With r2SCAN, we obtain for AcBi₁₂Sc₁₁O₃₆ (P1, #1) a Young's modulus of 141 GPa. Calculations on LaAg₈Te₆ (R3̄, #148) with r2SCAN+rVV10 yield a volume of 26.2 Å³/atom. With r2SCANh, we obtain for Ag₁₅ZnSiP₁₅N₃₂ (P1, #1) a volume of 10.9 Å³/atom. Calculations on Sn₃Te₄ (R3̄m, #166) with r2SCAN+rVV10 yield a density of 6.44 g/cm³, an energy above competing phases of -1 meV/atom, a cohesive energy of 3.17 eV/atom and a states at Fermi level of 0.56 per eV per atom.